Simulation summary

With WC, we obtain for Fe2Co (space group P-3m1) a computed band gap of 0.00 eV. With vdW-DF3-opt2, we obtain for ZrHfSn (space group P4/nmm) a computed band gap of 0.00 eV. Experimentally, CuInSe2 (chalcopyrite, I-42d) has a band gap of 1.05 eV (p-type). Calculations on chalcopyrite copper indium diselenide (space group I-42d) (under biaxial strain of +0.8% in the (110) plane) with DFT-PBEsol yield a computed band gap of 0.00 eV. Calculations on Mg2CdN2 (space group C2/m) (with the lattice vectors of Mg2ZnN2) with DFT-HSE06 yield a computed band gap of 1.79 eV. Calculations on Cu2CdGeTe4 (space group I-42m) (with the lattice vectors of Cu2ZnGeTe4) with MN15 yield a computed band gap of 2.15 eV. With GW (G0W0 from HSE06), we obtain for YCd2SbO6 (space group R3) (with the lattice vectors of YCd2BiO6) a computed band gap of 3.75 eV. With HISS, we obtain for Rb2AuCuSe2 (space group C2/m) ([001] axis strained by +2%, remaining dimensions unchanged) a computed band gap of 2.70 eV. In the lab, Bi2Sn2O7 (phase not stated) at ambient pressure shows an optical gap of 2.79 eV (powder, direct-transition Tauc plot, UV-vis diffuse reflectance). With DFT-HSE06, we obtain for bismuth stannate (space group C2/m) (at 12 GPa) a computed band gap of 2.75 eV.